Simulation summary

Calculations on SnZnTe₂ (R3̄m) with SevenNet-l3i5 (machine-learned potential) yield a lowest Γ-point phonon frequency excluding acoustic modes (imaginary reported as negative) of -71.59 cm-1.
With PBEsol, we obtain for ordered Cd₀.₃₇₅Zn₀.₆₂₅S (P3m1) a lowest Γ-point phonon frequency excluding acoustic modes (imaginary reported as negative) of 20.17 cm-1.
With r2SCAN, we obtain for KZnP (P6₃/mmc) (under biaxial strain of +2% in the (0001) plane) a lowest Γ-point phonon frequency excluding acoustic modes (imaginary reported as negative) of 60.41 cm-1.
Calculations on NbP (P-6m2) (+1.5% biaxial strain in the (0001) plane, other dimensions held) with PET-OMAD-S (machine-learned potential) yield a lowest Γ-point phonon frequency excluding acoustic modes (imaginary reported as negative) of 341.0 cm-1.
Calculations on HfSSe (P3m1) (under biaxial strain of +2% in the (0001) plane) with PET-OMAD-S+D3(BJ) (machine-learned potential) yield a lowest Γ-point phonon frequency excluding acoustic modes (imaginary reported as negative) of 112.9 cm-1.
Calculations on Ru₂Rh₃CoAl₆ (Pmmm) with PBE yield a lowest Γ-point phonon frequency excluding acoustic modes (imaginary reported as negative) of 87.38 cm-1.
With MACE-MPA-0 (machine-learned potential), we obtain for GdHgCd (P63/mmc) a lowest Γ-point phonon frequency excluding acoustic modes (imaginary reported as negative) of 26.10 cm-1.
Calculations on TiSi (Cmmm) (+2% uniaxial strain along [010]) with PBE yield a lowest Γ-point phonon frequency excluding acoustic modes (imaginary reported as negative) of 108.2 cm-1.
With PBE, we obtain for InGaPAs (P4̄m2) ((110) plane strained biaxially by -3.6%, remaining dimensions unchanged) a lowest Γ-point phonon frequency excluding acoustic modes (imaginary reported as negative) of 45.58 cm-1.
With MACE-MPA-0 (machine-learned potential), we obtain for indium phosphide (I4/mcm) a lowest Γ-point phonon frequency excluding acoustic modes (imaginary reported as negative) of -139.5 cm-1.
Calculations on CoPtAl₂ (P3m1) with MACE-MPA-0 (machine-learned potential) yield a lowest Γ-point phonon frequency excluding acoustic modes (imaginary reported as negative) of 26.22 cm-1.
Calculations on ScLu₂AlO₆ (R3) with SevenNet-l3i5 (machine-learned potential) yield a lowest Γ-point phonon frequency excluding acoustic modes (imaginary reported as negative) of 118.4 cm-1.